compound & space group & theory & result \\
\hline
La2Ag3InGa4 & P-4m2 & DFT-r2SCAN & volume-specific absorption cross-section σ_abs/V of a small sphere in H₂O (400–700 nm) 17 μm²/μm³; volume-specific absorption cross-section σ_abs/V of a small sphere in H₂O (700–1350 nm) 6.3 μm²/μm³ \\
rhombohedral AlNaFr2F6 & R-3m & DFT-r2SCAN & average Bader volume of Fr 35.6 Å3; average Bader volume of Na 8.4 Å3; average Bader volume of Al 3.1 Å3; average Bader volume of F 14.8 Å3 \\